Computed values

1. monoclinic Gd24ScGa7O48 (Cm, No. 8): DFT-r2SCAN shear modulus 61 GPa, Young's modulus 160 GPa
2. orthorhombic monocalcium ferrite (Pnma, No. 62): DFT-r2SCAN shear modulus 92 GPa, Young's modulus 235 GPa
3. orthorhombic IrVO5 (Pnma, No. 62): r²SCAN+U shear modulus 50 GPa, Young's modulus 128 GPa
4. monoclinic Na2CeCu2Te4 (C2/m, No. 12): r²SCAN+rVV10 shear modulus 10 GPa, Young's modulus 27 GPa
5. rhombohedral ordered Hf0.75Ti0.25N (R-3m, No. 166): DFT-r2SCAN shear modulus 175 GPa, Young's modulus 433 GPa
6. monoclinic Rh4GeAs3 (Pm, No. 6): DFT-r2SCAN shear modulus 74 GPa, Young's modulus 194 GPa
7. Gd2Ni3 (Cmce): DFT-r2SCAN shear modulus 26 GPa, Young's modulus 72 GPa
8. trigonal Co2SbO6 (P-31m, No. 162): r²SCAN+rVV10 shear modulus 133 GPa, Young's modulus 340 GPa
9. Ca8La8Fe8Sn7GeO48 (P1): r²SCAN+U shear modulus 82 GPa, Young's modulus 213 GPa
10. IrPdB (Fdd2): DFT-r2SCAN shear modulus 76 GPa, Young's modulus 208 GPa
11. orthorhombic HfZrO (Pmn21, No. 31): DFT-r2SCAN shear modulus 111 GPa, Young's modulus 274 GPa
12. monoclinic tin hexaselenohypodiphosphate (Pc, No. 7): r²SCAN+rVV10 shear modulus 14 GPa, Young's modulus 34 GPa
13. Sm2Co15Ga2 (R-3m): DFT-r2SCAN shear modulus 57 GPa, Young's modulus 153 GPa
14. orthorhombic lithium metagermanate (Cmc21, No. 36): r²SCAN+rVV10 shear modulus 45 GPa, Young's modulus 113 GPa
15. wurtz-stannite Li2CdSnS4: r²SCAN+rVV10 shear modulus 16 GPa, Young's modulus 42 GPa
16. rhombohedral Y2CoRu3 (R-3m, No. 166): r²SCAN+rVV10 shear modulus 39 GPa, Young's modulus 107 GPa